Q: What does DFT-LDA give for Sn<sub>5</sub>SSe<sub>5</sub>Te<sub>4</sub> (space group No. 156)?
A: The density of states within about 0.4 eV of the Fermi level is 0.309 states/eV per atom.

Task: estimate the GGA-PBEsol result for GaMnMo<sub>4</sub>Se<sub>8</sub> (space group No. 216) (biaxial ε<sub>∥</sub> = -1%, (111) plane).
Answer: density of states within about 0.4 eV of the Fermi level 0.453 states/eV per atom, spin polarisation near the Fermi level -73.61 %, largest spin moment on one atom 2.685 μB, energy relative to the unstrained cell 1.671 meV/atom and mean in-plane stress, positive in tension -1.347 GPa

Task: estimate the HSE result for Ni2BiSbAs2 (space group P21) (on the lattice of Pt2BiSbAs2).
Answer: density of states within about 0.4 eV of the Fermi level 0.328 states/eV per atom

Task: estimate the vdW-DF3-opt2 result for Ti4SnS7Se3 (space group P3m1).
Answer: density of states within about 0.4 eV of the Fermi level 0.307 states/eV per atom

Q: What does DFT-LDA give for Pt<sub>3</sub>Fe (space group No. 139) (remark: not the ground state)?
A: The density of states within about 0.4 eV of the Fermi level is 1.232 states/eV per atom, the largest spin moment on one atom is 2.965 μB, the magnetocrystalline anisotropy (positive for an easy axis) is 0.410 meV/atom, the magnetocrystalline anisotropy per volume (positive for an easy axis) is 4.695 MJ/m³ and the orbital moment of the most magnetic element is 0.092 μB.
When Pt3Fe (Cu3Au type, Pm-3m) is measured, the ordered moment is 3.3 μB (for Fe, 0 K, saturation moment). When Pt3Fe (chemically disordered, Fm-3m) is measured, the magnetic anisotropy constant is 0.006 MJ/m³ (film, uniaxial Ku, disordered by ion irradiation).

Q: What does r²SCAN give for VTiS<sub>2</sub> (space group No. 164)?
A: The density of states within about 0.4 eV of the Fermi level is 0.708 states/eV per atom and the energy relative to the P-31m order is -0.036 meV/atom.

Task: estimate the HISS result for Ni<sub>2</sub>CoRuSi<sub>8</sub> (space group No. 166) (under an applied pressure of 6 GPa).
Answer: density of states within about 0.4 eV of the Fermi level 0.189 states/eV per atom

Q: What does GGA-PBEsol give for In<sub>2</sub>TaO<sub>4</sub> (space group No. 74)?
A: The density of states within about 0.4 eV of the Fermi level is 0.181 states/eV per atom.

Q: What does r²SCAN give for AgPSe (space group No. 62) (biaxial ε<sub>∥</sub> = -0.8%, (001) plane)?
A: The density of states within about 0.4 eV of the Fermi level is 0.111 states/eV per atom, the energy relative to the unstrained cell is 0.654 meV/atom and the mean in-plane stress, positive in tension is -0.559 GPa.

Q: What does r²SCAN give for InTi<sub>3</sub>N<sub>2</sub> (space group No. 194) (under an applied pressure of 16 GPa)?
A: The density of states within about 0.4 eV of the Fermi level is 0.470 states/eV per atom.

Task: estimate the DFT-LDA result for SnFe<sub>2</sub>Mn (space group No. 123).
Answer: density of states within about 0.4 eV of the Fermi level 1.084 states/eV per atom, spin polarisation near the Fermi level -0.41 % and largest spin moment on one atom 2.819 μB

Q: What does GGA-PBEsol give for BaCa3Rh6Cu2 (space group R3m)?
A: The density of states within about 0.4 eV of the Fermi level is 0.888 states/eV per atom.